Si₄₀C₄₄H₆₀ model of a-SiC:H at 42 at% H, reaction Si-C + H2 → Si-H + H-C of one molecule with one Si-C bond, attack at Si in 4-fold C coordination, breaking a typical 1.88 Å bond to C, which has 2 H and 2 Si nearest neighbors and bond angles of 107°, 108° and 111° with that bond; transition-state theory on r²SCAN+rVV10 (remark: not checked against measurements; the glass is a bond-switching model; other bonds change too; no tunnelling or back reaction); log₁₀ A (pre-exponential factor A in s⁻¹, with zero-point correction, 900 °C): 9.4
Si₂₇C₁₈O₄₅H₅₄ supercell representing low-k OSG (SiCOH) with 2 terminal methyls per 3 Si, reaction Si-CH3 + H2S → Si-SH + CH4 of one molecule with one Si-CH3 bond, for one representative 1.83 Å Si–C bond, attacked Si coordinated by 3 O and 1 C, leaving C by 3 H and 1 Si, at 109°, 110° and 113° to the breaking bond; transition-state theory on r²SCAN+rVV10 (remark: not checked against measurements; the glass is a bond-switching model; other bonds change too; no tunnelling or back reaction); log₁₀ A (pre-exponential factor A in s⁻¹, with zero-point correction, 900 °C): 11.4
a-SiO_x with x = 1.5 (simulation cell: Si₄₄O₆₆), reaction Si-Si + NH3 → Si-NH2 + H-Si of one molecule with one Si-Si bond, at one 2.34 Å bond picked as typical, with the attacked Si bonded to 2 O and 2 Si, and the leaving Si to 4 Si at angles of 96°, 97° and 104° to the bond; transition-state theory on r²SCAN+rVV10 (remark: not checked against measurements; the glass is a bond-switching model; other bonds change too; the highest of 2 saddles; includes the molecule's move from another atom, where it may react more easily; no tunnelling or back reaction); log₁₀ A (pre-exponential factor A in s⁻¹, with zero-point correction, 25 °C): 13.0; common logarithm of the rate constant in s⁻¹ at T = 400 °C, given a molecule neighboring the bond: -11.3; log₁₀ A (pre-exponential factor A in s⁻¹, with zero-point correction, 400 °C): 12.7; common logarithm of the rate constant in s⁻¹ at T = 900 °C, given a molecule neighboring the bond: -1.2; log₁₀ A (pre-exponential factor A in s⁻¹, with zero-point correction, 900 °C): 12.6
phosphorus-doped oxide (PSG) with 1 P per 8 Si (Si₃₂P₄O₇₄ cell), reaction Si-O + H2 → Si-H + H-O of one molecule with one Si-O bond, for cleavage of one 1.63 Å bond selected for a low transition-state energy, where the attacked Si has 4 O neighbors and the departing O has 2 Si neighbors, with an Si–O–Si angle of 132°; transition-state theory on r²SCAN+rVV10 (remark: not checked against measurements; the glass is a bond-switching model; no tunnelling or back reaction); log₁₀ A (pre-exponential factor A in s⁻¹, with zero-point correction, 900 °C): 10.6